Computed values

Na2BiNbO6 in R-3, at 2 GPa by DFT (PBE) → lattice constant a 5.620 Å, lattice constant c 13.89 Å, density 5.821 g/cm³, mean distance to the nearest neighbour 2.068 Å, mean distance from the Na site to its 3 nearest neighbours 2.331 Å
BaCaTa2O6 in P4/mmm, at 3 GPa by DFT (PBE) → lattice constant a 5.744 Å, lattice constant c 4.044 Å, density 7.907 g/cm³, mean distance to the nearest neighbour 2.191 Å, mean distance from the Ta site to its 6 nearest neighbours 2.028 Å
fcc Ir in Fm-3m by DFT (PBEsol) → lattice constant a 3.833 Å, density 22.67 g/cm³, mean distance to the nearest neighbour 2.711 Å; vs expt.: a = 3.84 Å, density 22.4 g/cm³ (298 K, rounded value)
KCo2SbAs in I4mm, -2.25% uniaxial strain along [001] by DFT (PBEsol) → lattice constant a 3.810 Å, lattice constant c 13.95 Å, density 5.798 g/cm³, mean distance to the nearest neighbour 2.520 Å, shortest distance from Sb to its first shell of neighbours 2.467 Å, longest distance from Sb to its first shell of neighbours 2.467 Å
Mg2CaHgO4 in R3m, at 10 GPa by PBE+D3(BJ) → lattice constant a 3.118 Å, lattice constant c 31.29 Å, density 6.681 g/cm³, mean distance to the nearest neighbour 2.180 Å, shortest distance from O to its first shell of neighbours 2.085 Å, longest distance from O to its first shell of neighbours 2.385 Å
GeSb2Se4 in I-4m2, at 1 GPa by DFT (PBEsol) → lattice constant a 5.620 Å, lattice constant c 11.07 Å, density 6.006 g/cm³, mean distance to the nearest neighbour 2.773 Å
CaCu5-type LaNi5 in P6/mmm by DFT (PBEsol) → lattice constant a 4.922 Å, lattice constant c 3.921 Å, density 8.727 g/cm³, mean distance to the nearest neighbour 2.491 Å, shortest distance from La to its first shell of neighbours 2.842 Å, longest distance from La to its first shell of neighbours 3.146 Å; vs expt.: a = 5.02, c = 3.98 Å (CaCu5 type), density 8.3 g/cm³ (298 K, as-cast)
WMoAl10 in P312 by DFT (PBE) → lattice constant a 4.911 Å, lattice constant c 8.877 Å, density 4.922 g/cm³, mean distance to the nearest neighbour 2.752 Å, shortest distance from Al to its first shell of neighbours 2.747 Å, longest distance from Al to its first shell of neighbours 2.881 Å
Y4Ni13C4 in Cmmm by DFT (PBE) → lattice constant a 11.73 Å, lattice constant b 11.98 Å, lattice constant c 3.858 Å
In3GaSe4 in P3m1, -1% uniaxial strain along [11-20] by PBE+D3(BJ) → lattice constant a 3.952 Å, lattice constant c 16.59 Å, density 5.437 g/cm³, mean distance to the nearest neighbour 2.607 Å, shortest distance from Ga to its first shell of neighbours 2.530 Å, longest distance from Ga to its first shell of neighbours 2.618 Å
Mg3Zn2Se5 in I4/mmm, at 20 GPa by DFT (PBE) → lattice constant a 3.606 Å, lattice constant c 25.51 Å, density 5.991 g/cm³, mean distance to the nearest neighbour 2.527 Å, mean distance from the Se site to its 6 nearest neighbours 2.550 Å
Li3BiAs2Cl2 in Fmm2, at 3 GPa by DFT (PBEsol) → lattice constant a 8.778 Å, lattice constant b 10.62 Å, lattice constant c 6.550 Å, density 4.902 g/cm³, mean distance to the nearest neighbour 2.610 Å, mean distance from the Bi site to its 7 nearest neighbours 2.833 Å
Al2AsSb in R3m by DFT (PBE) → lattice constant a 4.231 Å, lattice constant c 20.77 Å, density 3.878 g/cm³, mean distance to the nearest neighbour 2.542 Å
α-WC by DFT (PBE) → lattice constant a 2.924 Å, lattice constant c 2.850 Å, density 15.41 g/cm³, mean distance to the nearest neighbour 2.209 Å, shortest distance from W to its first shell of neighbours 2.209 Å, longest distance from W to its first shell of neighbours 2.209 Å; vs expt.: a = 2.9, c = 2.831 Å (hexagonal, MoC type), density 15.7 g/cm³ (simple hexagonal)
InGaSSe in P3m1, -1.2% biaxial strain in the (0001) plane by PBE+D3(BJ) → lattice constant a 3.775 Å, lattice constant c 32.37 Å, density 4.915 g/cm³, mean distance to the nearest neighbour 2.496 Å, shortest distance from Se to its first shell of neighbours 2.474 Å, longest distance from Se to its first shell of neighbours 2.610 Å
Hg2PBr in R3m, +1.5% biaxial strain in the (0001) plane by PBE+D3(BJ) → lattice constant a 4.394 Å, lattice constant c 21.81 Å, density 6.996 g/cm³, mean distance to the nearest neighbour 2.588 Å, shortest distance from P to its first shell of neighbours 2.439 Å, longest distance from P to its first shell of neighbours 2.542 Å